Calculated properties

| Compound | Symmetry | Case | Theory | Lattice parameter a [Å] | b [Å] | c-axis length [Å] | ρ_calc [g/cc] | Average nearest-neighbor distance ⟨dNN⟩ [Å] | Minimum first-shell coordination distance d_min of Al [Å] |
|---|---|---|---|---|---|---|---|---|---|
| orthorhombic Al4PAs2Sb | Pmm2 | +1% axial strain in the [001] direction | GGA-PBEsol | 4.054 | 4.055 | 11.59 | 3.578 | 2.468 | 2.414 |